Computed values

PtRh3Y4 (No. 123), (110) in-plane biaxial strain of +3%
functional: HSE
theoretical band-gap energy: 0.00 eV